compound & space group & system & theory & remark & ΔE$_f$ [eV] \\
\hline
NbTa$_3$P$_4$ & Pmm2, no. 25 & neutral V$_\text{P}$ defect (site 3 of 4), pure-element reservoirs, 32-atom supercell & HSE & doubtful: it includes the strain energy of another functional's geometry & 4.80 \\
W3MoS2Te6 & Pmm2 & neutral S-on-W antisite (site 2 of 3), 48-atom cell, from the pure elements & rVV10 & - & 3.12 \\
YScIn2N4 & I4/mmm & neutral Y vacancy, 32-atom cell, from the pure elements & SevenNet-l3i5 (machine-learned potential) & - & 7.44 \\
Al$_2$Ga$_3$Sc$_3$N$_8$ & P$\bar{4}$, no. 81 & neutral Sc$_\text{Ga}$ defect (site 2 of 2), pure-element reservoirs, 32-atom supercell & SevenNet-0 (machine-learned potential) & - & -2.10 \\
FeRuCaSi$_2$ & I$\bar{4}$m2, no. 119 & neutral V$_\text{Ru}$ defect, pure-element reservoirs, 25-atom supercell & LDA & doubtful: it includes the strain energy of another functional's geometry & 2.57 \\
Mo$_2$SSe$_3$ & P3m1, no. 156 & neutral Se$_\text{S}$ defect, pure-element reservoirs, 24-atom supercell & PET-OMat-S+D3(BJ) (machine-learned potential) & - & 0.45 \\
AlGa$_5$Sc$_2$ & Pbam, no. 55 & neutral Al$_\text{i}$ defect, pure-element reservoirs, 32-atom supercell & GGA-PBEsol & - & 2.36 \\
Ga$_4$Mg$_2$Ca$_3$ & C2/m, no. 12 & neutral H$_\text{i}$ defect, pure-element reservoirs, 27-atom supercell & GGA-PBEsol & - & -0.38 \\